TASK gives BaAl2Sn2 (I4/mmm) a N(E) within ~0.2 eV of E_F of 0.250 states/eV per atom. SevenNet-l3i5+D3(BJ) (machine-learned potential) gives tin zinc selenide (SnZnSe2) (P63mc) a bulk modulus B_0 of 26 GPa. GAM predicts that the (101) surface of CaZr4Zn5 intermetallic (P4/mmm) (film 6.6 angstroms in thickness) (remark: doubtful: it includes the strain energy of another functional's geometry) has a surface formation energy of 1.9 J/m2. DFT (LDA) predicts that Sc3Si2 (P4/mbm) has a N(E) within ~0.4 eV of E_F of 0.949 states/eV per atom.